{"compound": "Ag2CdSiTeS3", "space_group": "Cm", "system": "Sn substituting for Te (Sn_{Te})", "method": "the study of a defect (r2SCAN, along one configuration coordinate)", "width of the defect's emission band at half its height, at 300 K [eV]": 0.31, "defect's Huang-Rhys factor": 13.2}